MnAu5(101) surface [Pmmn, #59] by r2SCAN => work function φ 4.63 eV
ZrW2 [Fd-3m], (331) surface by r2SCAN => work function φ 3.73 eV
InZr3N2(10-10) surface [P6_3/mmc, #194] by r2SCAN => work function φ 3.40 eV
HfWSi(101) surface [Pnma, #62] by r2SCAN => work function φ 3.84 eV
Zr2Fe3Si(11-20) surface [P6_3/mmc, #194] by r2SCAN => work function φ 4.05 eV
LaIrCu(210) surface [Pnma, #62] by r2SCAN => work function φ 3.34 eV
CaPtIn2(010) surface [Cmcm, #63] by r2SCAN+rVV10 => work function φ 3.10 eV
tetragonal MoB(112) surface by r2SCAN => work function φ 4.76 eV
Rh2ZrSi [Cmcm], (131) surface by r2SCAN => work function φ 4.15 eV
BaHg2Sn2(112) surface [P4/nmm, #129] by r2SCAN => work function φ 3.79 eV
B11 TiAu [P4/nmm], (110) surface by r2SCAN => work function φ 4.56 eV
PrAg2Si2(101) surface [I4/mmm, #139] by r2SCAN => work function φ 2.66 eV
Sc2SbO [Pmmn], (001) surface by r2SCAN => work function φ 3.24 eV
Ti5Sn3O(0001) surface [P6_3/mcm, #193] by r2SCAN => work function φ 3.41 eV
KNa2 [P63/mmc], (21-30) surface by r2SCAN => work function φ 2.46 eV
Fe8Ga2Ge [C2/m], (010) surface by r2SCAN => work function φ 4.67 eV